Simulation summary

r²SCAN run on ScRu6P4 (P-6m2), neutral Ru vacancy (4-fold site), 33-atom cell finished: near-Fermi-level density of states (DOS, window half-width ≈ 0.4 eV) = 0.476 states/eV per atom
PET-OMat-S (machine-learned potential) run on rhombohedral CaAg2Ga (R-3m) finished: Voigt–Reuss–Hill shear modulus = 18.55 GPa, polycrystalline Young's modulus (Hill) = 47.81 GPa, elastic stiffness constant C11 = 97.52 GPa, elastic stiffness constant C12 = 43.10 GPa, elastic stiffness constant C13 = 19.98 GPa, elastic stiffness constant C33 = 34.62 GPa
r2SCAN+SOC run on hexagonal Nb4B2SnAs (P-6m2) finished: near-Fermi-level density of states (DOS, window half-width ≈ 0.2 eV) = 0.380 states/eV per atom
optB88-vdW run on orthorhombic BaGa2Ge2 (Cmcm), (110) surface, 12.2 Å thin film finished: near-Fermi-level density of states (DOS, window half-width ≈ 0.2 eV) = 0.259 states/eV per atom
r²SCAN run on tetragonal CrTiCN (P4mm) finished: near-Fermi-level density of states (DOS, window half-width ≈ 0.2 eV) = 0.356 states/eV per atom, spin polarization near EF = 44.20 %, maximum local spin moment = 2.440 μ_B
PET-OMat-S (machine-learned potential) run on monoclinic Ba4CuAu2 (C2/m) finished: Voigt–Reuss–Hill shear modulus = 8.02 GPa, polycrystalline Young's modulus (Hill) = 21.12 GPa, maximum zone-centre vibrational frequency of the computational cell = 122.9 cm-1, isotropic Poisson ratio (VRH) = 0.316, vL (polycrystal) = 2.254 km s⁻¹, polycrystalline transverse sound velocity = 1.169 km s⁻¹
HSE06+D3(BJ) run on monoclinic In3GaTeSe3 (Cm), point defect S_Te (next to 3 In), on 1 of 6 sublattice sites (remark: doubtful: it includes the strain energy of another functional's geometry) finished: substitution energy = -1.0 eV
AM05 run on orthorhombic CaMgIn (Pnma), (001) surface, 17.5 Å thin film (remark: doubtful: it includes the strain energy of another functional's geometry) finished: surface energy per unit area = 0.9 J m⁻²
r²SCAN run on trigonal BaMgBiH (P3m1), (11-20) surface, 9.6 Å thin film finished: calculated band-gap energy = 1.8 eV
optPBE-vdW run on orthorhombic InGaNAs (Pmm2), point defect v_Ga^{0}, 32-atom simulation cell finished: near-Fermi-level density of states (DOS, window half-width ≈ 0.4 eV) = 0.208 states/eV per atom
r²SCAN run on monoclinic Ta5Pt (C2/m), (110) surface, 6.3 Å thin film finished: surface energy per unit area = 2.9 J m⁻²
PBEsol run on tetragonal Hf3Si2 (P4/mbm) finished: near-Fermi-level density of states (DOS, window half-width ≈ 0.4 eV) = 0.656 states/eV per atom
r2SCAN+SOC run on LaIrAs2 (R-3m), (11-20) surface, 10.2 Å film (remark: doubtful: it includes the strain energy of another functional's geometry) finished: surface energy per unit area = 1.2 J m⁻²
optB88-vdW run on monoclinic Pd2Cu2Sn (C2/m) (remark: doubtful: it includes the strain energy of another functional's geometry) finished: E_f = -0.1 eV atom⁻¹
PBEsol run on cubic Fr2Se (Fm-3m) finished: conduction-band effective mass = 0.26 m0
r²SCAN run on monoclinic AgCu4Zn8 (C2/m), point defect Ag_Cu^{0}, 26-atom simulation cell finished: average outward displacement of the defect's nearest neighbors = 0.071 Å, maximum host-atom displacement = 0.085 Å